the reaction MoO2Cl2* → MoO2Cl* + Cl* on Si-terminated tetragonal MoSi2(112) precovered with 6.5 CH3 per nm² (1.24 nm² cell) was studied in rev-vdW-DF2 (remark: the layer has a lower arrangement that the search missed; the surface itself rearranges; the layer rearranges into a higher form than its reference, and a lower one may exist; may include a further rebuilding of the surface), where its Mo-Cl separation at the saddle point for the dissociating bond equals 3.20 angstrom, its TS imaginary mode frequency with a frozen slab (absolute value) equals 45 1/cm, its transition-state net Bader charge of the adsorbate equals -3.10 e and its change in forward activation energy on including zero-point energy equals -0.01 eV.